r2SCAN meta-GGA predicts that Y$_{2}$IrZnC [P4/mmm] has a states at the Fermi level per eV per atom of its element (Y 4d) of 0.73, a states at the Fermi level per eV per atom of its element (Ir 5d) of 0.49, a states at the Fermi level per eV per atom of its element (Zn 3d) of 0.012 and a states at the Fermi level per eV per atom of its element (C 2p) of 0.20.